First-principles data

Within r2SCAN, NiAs-type CrTe (P6<sub>3</sub>/mmc, no. 194) is found to have a heat of formation of -0.37 eV atom⁻¹. Rb<sub>3</sub>Cr<sub>2</sub>H<sub>9</sub> (R3m, no. 160) was studied in r2SCAN, where its heat of formation equals -0.23 eV atom⁻¹. Within r2SCAN, Mn<sub>3</sub>Cu<sub>3</sub>GeAs<sub>2</sub> (P4/nmm, no. 129) is found to have a heat of formation of -0.21 eV atom⁻¹. Within r²SCAN+rVV10, TlLaCu<sub>2</sub>O<sub>4</sub> (P4/mmm, no. 123) is found to have a heat of formation of -1.63 eV atom⁻¹. Sr2As2O3Se2 (C2/c) was studied in r2SCAN, where its heat of formation equals -1.81 eV atom⁻¹. Within r2SCAN, SmMg16Al12 (I-43m) is found to have a heat of formation of -0.08 eV atom⁻¹. NaPdZr<sub>2</sub>F<sub>11</sub> (C2/m, no. 12) was studied in r2SCAN, where its heat of formation equals -3.39 eV atom⁻¹. Zr<sub>2</sub>Cu<sub>7</sub> (C2/m, no. 12) was studied in r2SCAN, where its heat of formation equals -0.17 eV atom⁻¹.